DFT results

| Formula | Space group | System | Method | Result | observed |
|---|---|---|---|---|---|
| PtFeBa₂O₆ | Fm3̄m | (110) plane strained biaxially by -0.8% | r2SCAN | V/N 12.9 Å^3/atom | - |
| CaF₂ | Fm3̄m | [111] axis strained uniaxially by +0.5% | HSE06 | cell length a 5.471 Å; calculated density 3.167 g/cm3; mean distance to the closest neighbouring atom 2.366 Å; minimum first-shell coordination distance d_min of Ca 2.366 Å; largest Ca–ligand distance in the first coordination shell 2.377 Å; mean strain normal to the load axis -0.162 % | unstrained CaF2 (cubic, Fm-3m): a = 5.464 Å; unstrained CaF2 (fluorite, Fm-3m): density = 3.2 g/cm³ (colorless) |
| Sn2Pt3S5Se5 | P3m1 | at 2 GPa | r2SCAN+D3(BJ) | cell length a 3.668 Å; c 26.54 Å; calculated density 7.400 g/cm3; mean distance to the closest neighbouring atom 2.509 Å; minimum first-shell coordination distance d_min of S 2.420 Å; largest S–ligand distance in the first coordination shell 2.576 Å | - |
| CoIrScGe | F4̄3m | - | PBEsol | E_form -0.58 eV per atom | - |